Simulation summary

crystal, space group, case, functional, result
rhombohedral indium gallium zinc oxide (ZnInGaO4), R3m, "Zr_Zn, modeled as ordered, charge state q = +2", DFT-r2SCAN, distance from Zr to O (the nearest O) 1.99 Å; stretching force constant between Zr and O (the nearest O) 13.2 eV/Å²; distance from Zr to O (the 2nd to 4th nearest O) 2.00 Å; stretching force constant between Zr and O (the 2nd to 4th nearest O) 14.3 eV/Å²; distance from Zr to O (the 5th nearest O) 2.34 Å; stretching force constant between Zr and O (the 5th nearest O) 1.2 eV/Å²
α-aluminum oxide, R-3c, "Zr_Al, defect charge of +1", DFT-r2SCAN, distance from Zr to O (the 3 nearest O) 1.98 Å; stretching force constant between Zr and O (the 3 nearest O) 16.5 eV/Å²; distance from Zr to O (the 4th to 6th nearest O) 2.15 Å; stretching force constant between Zr and O (the 4th to 6th nearest O) 5.1 eV/Å²
bixbyite indium(III) oxide, Ia-3, "Zr_In, In(C2) site, q = +1", DFT-r2SCAN, distance from Zr to O (the 2 nearest O) 2.07 Å; stretching force constant between Zr and O (the 2 nearest O) 7.1 eV/Å²; distance from Zr to O (the 3rd to 4th nearest O) 2.10 Å; stretching force constant between Zr and O (the 3rd to 4th nearest O) 6.3 eV/Å²; distance from Zr to O (the 5th to 6th nearest O) 2.20 Å; stretching force constant between Zr and O (the 5th to 6th nearest O) 3.3 eV/Å²